{"formula": "Sc2RuCd2", "sg": "I4/mmm", "xc": "HSE06", "near-Fermi-level density of states (DOS, window half-width ≈ 0.2 eV) [states/eV per atom]": 0.318}
{"formula": "RhAl", "sg": "Cmme", "xc": "WC", "near-Fermi-level density of states (DOS, window half-width ≈ 0.2 eV) [states/eV per atom]": 0.527}